Simulation summary

Task: estimate the transition-state theory on rev-vdW-DF2//r2SCAN+rVV10 result for butanal adsorbed on β-Si3N4(0001) with 6.0 OH/nm² and 6.0 NH/nm² (1.50 nm² of surface per supercell) (remark: not checked against measurements; the slab has a lower form).
Answer: Arrhenius activation energy of molecular desorption at 250 °C 0.57 eV, base-10 logarithm of the rate constant for desorption of the intact molecule in s⁻¹ at 150 °C 9.9, base-10 logarithm of the rate constant for desorption of the intact molecule in s⁻¹ at 250 °C 11.2, base-10 logarithm of the rate constant for desorption of the intact molecule in s⁻¹ at 350 °C 12.1 and base-10 logarithm of the rate constant for desorption of the intact molecule in s⁻¹ at 450 °C 12.7